First-principles data

Lu$_2$S$_2$Te(010) (Immm) (thickness t = 5.2 Å) was studied in DFT (PBEsol), where its calculated band gap E$_g$ equals 2.30 eV.
Within r2SCAN meta-GGA, VNi$_8$ (I4/mmm) is found to have an electronic DOS in a window of about ±0.2 eV centered on the Fermi energy of 0.952 states/eV per atom, a degree of spin polarisation around E$_F$ of -59.82 % and a largest on-site spin moment of 0.482 μ_B.
MgZnAg$_4$Si$_2$S$_8$ (Amm2) was studied in DFT (PBEsol), where its onset of the high-absorption region (α ≥ 10/μm) equals 2.915 eV, its reflectance at 589 nm equals 23.78 %, its RI at 589 nm equals 2.897, its imaginary refractive index (589 nm) equals 0.122, its RI at 193 nm equals 2.450 and its imaginary refractive index (193 nm) equals 1.757.
Within r²SCAN+SOC, Sr$_3$Mg$_2$ (P4/mmm) is found to have a formation energy from the elements of -0.04 eV per atom.
An As-for-P substitution in PNO (P3$_2$) (substitution level 1/18) was studied in DFT (PBEsol) (remark: doubtful: the cell isn't fully relaxed), where its calculated largest E$_g$ near the Fermi energy equals 4.074 eV and its calculated gap between the highest occupied and lowest unoccupied levels equals 4.074 eV.
Au$_5$CuSn$_6$(11$\bar{2}$0) (P$\bar{3}$1m) (thickness t = 3.7 Å) was studied in r2SCAN meta-GGA, where its calculated band gap E$_g$ equals 0.00 eV.
Within rSCAN, CsMnCrF6 (P312) is found to have a largest on-site spin moment of 4.608 μ_B.
A neutral Al vacancy (site 1 of 4) in Rh$_2$Ni$_5$Al$_7$ (P2/m) (28-atom supercell) was studied in DFT (PBEsol), where its electronic DOS in a window of about ±0.4 eV centered on the Fermi energy equals 0.481 states/eV per atom.
NiAs-type TiSe(11$\bar{2}$0) (thickness t = 10.1 Å) was studied in DFT (PBEsol), where its calculated band gap E$_g$ equals 0.00 eV.
Within HSE06 hybrid DFT, a neutral Se vacancy (site 1 of 4) in RbTi$_5$Se$_8$ (C2/m) (28-atom supercell) is found to have an electronic DOS in a window of about ±0.4 eV centered on the Fermi energy of 0.397 states/eV per atom.
Within HSE06 hybrid DFT, SrTcO$_3$ (C2/m) is found to have a calculated band gap E$_g$ of 1.58 eV.
Within DFT (PBEsol), a P-for-N substitution (site 2 of 4) in ZrTi$_2$N$_3$ (P$\bar{3}$m1) (substitution level 1/24) is found to have an electronic DOS in a window of about ±0.4 eV centered on the Fermi energy of 0.378 states/eV per atom.
Ti$_3$Sb (I4/mcm) was studied in r²SCAN+SOC, where its electronic DOS in a window of about ±0.4 eV centered on the Fermi energy equals 0.979 states/eV per atom.
Within DFT-LDA, Ca$_3$Al$_2$O$_6$(101) (I4/mmm) (thickness t = 7.2 Å) is found to have a conduction band minimum below the vacuum level of 2.55 eV.
Within r²SCAN+D3(BJ)+SOC, Ca$_4$YIn$_5$(110) (P4/mmm) (thickness t = 10.7 Å) (remark: doubtful) is found to have an electronic DOS in a window of about ±0.2 eV centered on the Fermi energy of 0.618 states/eV per atom.
Within r²SCAN+SOC, HfTiAl$_2$ (P4/mmm) is found to have an electronic DOS in a window of about ±0.4 eV centered on the Fermi energy of 0.733 states/eV per atom.
Within HISS, LaPtGe$_3$(100) (P2/m) (thickness t = 4.2 Å) is found to have an E$_{vac}$ − E$_F$ of 3.75 eV.
Within BEEF-vdW, KAgCl3 (C2/c) (remark: doubtful: it relaxed to a cell whose proportions differ from the given one's by over 8%) is found to have a formation energy from the elements of -1.16 eV per atom.
Within DFT-LDA, a Sb-for-Sn substitution in Zr$_6$IrSn$_2$ (P$\bar{6}$2m) (substitution level 1/6) is found to have an electronic DOS in a window of about ±0.4 eV centered on the Fermi energy of 1.004 states/eV per atom.
Within DFT-LDA, a neutral Te vacancy (site 1 of 4) in Cd3ZnTe4 (Pmc21) (32-atom cell, from the pure elements) (remark: doubtful: it includes the strain energy of another functional's geometry) is found to have a defect formation enthalpy ΔH$_f$ of 2.97 eV.
Within r2SCAN meta-GGA, Ti$_8$Ru$_5$Ir (P1) is found to have a cell volume per atom of 14.7 Å3/atom.
Ti substituting for Si in Zr2Si (I4/mcm) (1 in 8) was studied in HSE06 hybrid DFT, where its substitution energy equals 3.82 eV.
InMn2Rh3 (P4/mmm) was studied in r2SCAN meta-GGA, where its net spin moment equals 1.49 μB/atom.
The (010) surface of Mg2Cd3STe4 (Cm) (9.0 Å film) was studied in HSE06 hybrid DFT, where its average nearest-neighbour interatomic distance equals 2.647 Å, its geometric slab thickness excluding atomic radii equals 7.417 Å and its shortest interatomic distance equals 2.398 Å.